Computed values

At the HSE06+D3 level, the indium gallium aluminum telluride InGa3Al2Te6 (Cm) shows a formation energy referenced to the C2/m phases of Ga2AlTe3 and In2AlTe3 of 0.218 meV/atom.